Calculated properties

| Formula | System | Method | Remark | Nuclear quadrupole coupling constant C_Q of ⁷¹Ga [MHz] | Asymmetry ηQ of the quadrupole coupling tensor |
|---|---|---|---|---|---|
| amorphous InGaZnO4 | Ga atom (bonded to 4 O; 3.79 Å from the defect) at an O vacancy (charge 0; the missing O was bonded to 1 In and 2 Zn; nearest metals Zn at 1.9 Å, In at 1.9 Å, Zn at 2.3 Å, Ga at 2.8 Å and Ga at 3.0 Å) | DFT (r2SCAN) | such values missed their lab check; a learned potential made the glass | 10.9 | 0.67 |